Simulation summary

When MgSrO2 [P3121] is calculated with vdW-DF3-opt2 (remark: doubtful), the m_h* (harmonic average over directions) is 3.285 m_0.
We ran DFT-PBEsol on CuScOTe [P4/nmm] and found that its compression modulus is 91 GPa.
We ran SCAN on AlAuHf [P-6m2] and found that its electronic density of states near the Fermi level (within about 0.2 eV) is 0.465 states/eV per atom and its avg. Fermi velocity v_F is 5.348 10⁵ m/s.
When In4MgCaO8 [Pm] is calculated with DFT (LDA) (remark: doubtful: it includes the strain energy of another functional's geometry), the E_f is -2.09 eV per atom.
We ran DFT-PBEsol on Cs3NaAuI2Cl [Pm] (remark: doubtful) and found that its electron effective mass is 0.64 m_0.
We ran OFR2 on Mg6GaAl [Amm2] (remark: doubtful) and found that its electronic density of states near the Fermi level (within about 0.2 eV) is 0.465 states/eV per atom.
We ran SevenNet-0 (machine-learned potential) on B7PSb6 [I-4m2] and found that its Hill shear modulus is 45.66 GPa, its polycrystalline Young's modulus (Hill) is 121.3 GPa, its second-order elastic constant C11 is 179.6 GPa, its second-order elastic constant C12 is 66.70 GPa, its second-order elastic constant C13 is 99.85 GPa and its second-order elastic constant C33 is 167.2 GPa.
When Co3Ni [Pmmm] is calculated with DFT-PBEsol, the E_f is 0.01 eV per atom.
We ran DFT (r2SCAN) on Al5In2Sb4As3 [R3m] (at 2 GPa) and found that its lowest zone-center optical phonon frequency (negative if imaginary) is 27.66 cm-1.
We ran DFT (r2SCAN) on AlCd2AgSe4 [I-42m] (remark: doubtful) and found that its m_h* (harmonic average over directions) is 0.456 m_0.
When Au4PtBa [Cmmm] (at 4 GPa) is calculated with HISS, the calculated energy gap is 0.00 eV.
We ran DFT-PBEsol on SnIn3AgAu [Pmm2] and found that its lowest zone-center optical phonon frequency (negative if imaginary) is 50.52 cm-1.
When Ti2La2GeO9 [C2/m] is calculated with MACE-MPA-0 (machine-learned potential), the average volume per atom is 13.2 Å3/atom.
When ordered TiPtGe0.5Si0.5 [R3m] (-3% biaxial strain in the (0001) plane) is calculated with DFT (LDA), the calculated direct band gap is 1.205 eV.
When ordered In0.6Ga0.4As0.2Sb0.8 [R3m] (-2.25% uniaxial strain along [0001]) is calculated with DFT-PBEsol, the average volume per atom is 30.5 Å3/atom.
When Mg2La2Pd [I4/mmm] is calculated with OFR2, the E_f is -0.33 eV per atom.